When Pb2Se5 in C2, No. 5 is calculated with r2SCAN+rVV10, the theoretical electronic band gap is 1.0 eV.
We ran r2SCAN+rVV10 on NaAcS2 in I41/amd and found that its theoretical electronic band gap is 3.0 eV.
We ran PBE0 on Ca4ZrTi3Si4O20 in P-1 and found that its theoretical electronic band gap is 5.7 eV.
We ran hybrid DFT (HSE06) on Ca2AgTaO6 in P21/m and found that its theoretical electronic band gap is 1.7 eV.
We ran HSEsol on ZrAuIn in F-43m, No. 216 and found that its theoretical electronic band gap is 0.7 eV.
When Ra2HfTiO6 in Fm-3m is calculated with G0W0 with spin-orbit coupling, the theoretical electronic band gap is 4.1 eV.
When KBaP in Pnma, No. 62 is calculated with r2SCAN+rVV10, the theoretical electronic band gap is 1.2 eV.
We ran an optimally tuned hybrid with spin-orbit coupling on CaHgO2 in R-3m, No. 166 and found that its theoretical electronic band gap is 4.5 eV.
When CsRb5BaSi8O20 in Pm is calculated with DFT (r2SCAN), the theoretical electronic band gap is 4.8 eV.
We ran DFT (r2SCAN) on MgNi3Ge2 in P6mm, No. 183 and found that its theoretical electronic band gap is 0.0 eV.
We ran hybrid DFT (HSE06) on LiBiTe2 in R-3m, No. 166 and found that its theoretical electronic band gap is 1.6 eV.
We ran G0W0 with spin-orbit coupling on ZnAu2O4 in I41/amd, No. 141 and found that its theoretical electronic band gap is 2.6 eV.
When K6Mg3H4F8 in I-4m2 is calculated with DD-RSH-CAM, the theoretical electronic band gap is 7.4 eV.
When Be3SiAs2Te2 in P-4m2, No. 115 (start: r²SCAN) is calculated with GW (G0W0 from r2SCAN), the theoretical electronic band gap is 1.9 eV.
We ran hybrid DFT (HSE06) on RbCu2I2Br in Imm2 and found that its theoretical electronic band gap is 3.1 eV.
When In4ON3 in P-43m, No. 215 is calculated with r2SCAN+rVV10, the theoretical electronic band gap is 0.0 eV.